Computed values

AgGaSTe in Cc, Si_{S} | r²SCAN+rVV10, against HSE06's band edges | defect's donor level, below the conduction-band bottom: 1.42 eV | defect's acceptor level, above the valence-band top: 0.82 eV | defect's deepest level, from the nearer band edge: 0.81 eV | peak of the defect's emission: 0.68 eV
CoGeLa in P4/nmm | r²SCAN | bulk modulus: 63 GPa
La₁₆O₁₆OsS₈Se₃ in Cm | r²SCAN (remark: the magnetic order is undecided) | largest atomic moment: 0.98 μB | magnetisation: 0.03 T | lead of parallel spins over the best other order: -1 meV per magnetic atom
LiMg₃O₅V in Cm, (1̄21) face, on: anion | r²SCAN+U | adsorption energy of H on an anion: 0.50 eV
AgInS₄Zn₂ in I4̄2m, (101) face | the study of adsorption in HSE06 (starting from r²SCAN's structures) | adsorption energy of CO by HSE06: -0.37 eV
Nb₂O₄Sr in Pbcm, (010) face | HSE06, as a correction to r²SCAN | electron affinity by HSE06: 0.25 eV | ionisation energy by HSE06: 2.12 eV
pyrite-type N₂Si, Sb_{Si} | r²SCAN, against HSE06's band edges | defect's donor level, below the conduction-band bottom: 3.14 eV | defect's acceptor level, above the valence-band top: 3.59 eV | defect's deepest level, from the nearer band edge: 3.14 eV
Ba₄Nb₂O₉ in P6₃/m | DD-RSH-CAM | calculated band gap by DD-RSH-CAM: 6.81 eV
Th2In in I4/mcm, (332) surface | r²SCAN+rVV10 | surface energy: 1.34 J/m²
CdCu₂GeTe₄ in I4̄ | r²SCAN+rVV10 | shear modulus: 22 GPa | Young's modulus: 58 GPa
6H-silicon carbide, Mn_{Si} | r²SCAN, against HSE06's band edges | defect's donor level, below the conduction-band bottom: 1.43 eV | defect's acceptor level, above the valence-band top: 1.96 eV | defect's deepest level, from the nearer band edge: 1.43 eV | peak of the defect's emission: 1.17 eV | defect's classical barrier to capture: 1.09 eV
Mn5O8 in C2/m | r²SCAN+U | energy of formation: -1.98 eV per atom
Er2CoGa3 in P63/mmc | r²SCAN | volume: 18.7 Å³ per atom
Cu₃GdO₇Sr₂ in Pmmm | r²SCAN+U | largest atomic moment: 6.88 μB | magnetisation: 0.00 T | size of the spin polarisation at Fermi level: 0.00 % | lead of parallel spins over the best other order: -41 meV per magnetic atom
CKO₃Rb in P2₁/c | HSE06 | energy of formation: -1.81 eV per atom
Sc10Pb4C3 in I4/mmm | r²SCAN | net moment: 0.00 μB per atom